monoclinic Cs2CaThTe4 (P2/m) by r²SCAN+rVV10 -> specific isochoric heat capacity cv at T = 298 K 0.187 J/(g K)
monoclinic Cu2HfTeSeS (C2/m) by r²SCAN -> specific isochoric heat capacity cv at T = 298 K 0.260 J/(g K)
rhombohedral CdAlBiTe (R3m) by r²SCAN+rVV10 -> specific isochoric heat capacity cv at T = 298 K 0.199 J/(g K)
tetragonal SrGaAlSe4 (P4/nbm) by r²SCAN+rVV10 -> specific isochoric heat capacity cv at T = 298 K 0.326 J/(g K)
monoclinic cesium persulfate (Cs2S2O8) (P2_1/c) by r²SCAN -> specific isochoric heat capacity cv at T = 298 K 0.450 J/(g K)
monoclinic RbLa2NbO6 (C2/m) by r²SCAN -> specific isochoric heat capacity cv at T = 298 K 0.370 J/(g K)
rhombohedral Ni2MnSnO6 (R3) by r²SCAN+U -> specific isochoric heat capacity cv at T = 298 K 0.482 J/(g K)
orthorhombic BaFeN2 (Cmce) by r²SCAN -> specific isochoric heat capacity cv at T = 298 K 0.362 J/(g K)
ABW-type RbAlSiO4 by r²SCAN -> specific isochoric heat capacity cv at T = 298 K 0.578 J/(g K)
orthorhombic KTlHgSnTe4 (I222) by r²SCAN+rVV10 -> specific isochoric heat capacity cv at T = 298 K 0.182 J/(g K)
orthorhombic Ba4In6O13 (Iba2) by r²SCAN -> specific isochoric heat capacity cv at T = 298 K 0.336 J/(g K)
Ca4Te2SeS (P2/m) by r²SCAN+rVV10 -> specific isochoric heat capacity cv at T = 298 K 0.361 J/(g K)
triclinic AuTiF6 (P-1) by r²SCAN+U+rVV10 -> specific isochoric heat capacity cv at T = 298 K 0.465 J/(g K)
orthorhombic tantalum oxytrifluoride (TaOF3) (Cmcm) by r²SCAN+rVV10 -> specific isochoric heat capacity cv at T = 298 K 0.391 J/(g K)
Nb2RuPtSn2 (I-42d) by r²SCAN -> specific isochoric heat capacity cv at T = 298 K 0.196 J/(g K)
rhombohedral InCr(BO3)2 (R-3) by r²SCAN+U -> specific isochoric heat capacity cv at T = 298 K 0.535 J/(g K)
monoclinic titanium pyroarsenate (TiAs2O7) (P2_1/c) by r²SCAN -> specific isochoric heat capacity cv at T = 298 K 0.568 J/(g K)
trigonal Ca10(AsO4)6Se (P-3) by r²SCAN -> specific isochoric heat capacity cv at T = 298 K 0.592 J/(g K)
humboldtine (FeC2O4·2H2O) by r²SCAN+U+rVV10 -> specific isochoric heat capacity cv at T = 298 K 0.938 J/(g K)
trigonal cobalt(II) fluorosulfate (CoS2O6F2) (P-3) by r²SCAN+U+rVV10 -> specific isochoric heat capacity cv at T = 298 K 0.695 J/(g K)
trigonal SrZnCoF6 (P-31c) by r²SCAN+U -> specific isochoric heat capacity cv at T = 298 K 0.604 J/(g K)
monoclinic RbScCr2O8 (C2/m) by r²SCAN -> specific isochoric heat capacity cv at T = 298 K 0.605 J/(g K)
monoclinic Ba3PtAl10O20 (C2/m) by r²SCAN -> specific isochoric heat capacity cv at T = 298 K 0.486 J/(g K)
cubic distrontium germanide (Sr2Ge) (Fm-3m) by r²SCAN -> specific isochoric heat capacity cv at T = 298 K 0.295 J/(g K)
orthorhombic CaScO(BO3) (Pnma) by r²SCAN -> specific isochoric heat capacity cv at T = 298 K 0.744 J/(g K)
IrSb3 (Im-3) by r²SCAN -> specific isochoric heat capacity cv at T = 298 K 0.171 J/(g K)
rock-salt LiBr (Fm-3m) by r²SCAN -> specific isochoric heat capacity cv at T = 298 K 0.545 J/(g K)
tetragonal Zn3BeO4 (I-42m) by r²SCAN -> specific isochoric heat capacity cv at T = 298 K 0.542 J/(g K)
rhombohedral molybdenum(III) oxide (Mo2O3) (R-3c) by r²SCAN+U -> specific isochoric heat capacity cv at T = 298 K 0.397 J/(g K)
monoclinic LiUO2(BO3) (P2_1/c) by r²SCAN -> specific isochoric heat capacity cv at T = 298 K 0.410 J/(g K)
monoclinic BeSiAsP (Cc) by r²SCAN -> specific isochoric heat capacity cv at T = 298 K 0.545 J/(g K)
rhombohedral Ca3YRhO6 (R-3c) by r²SCAN -> specific isochoric heat capacity cv at T = 298 K 0.546 J/(g K)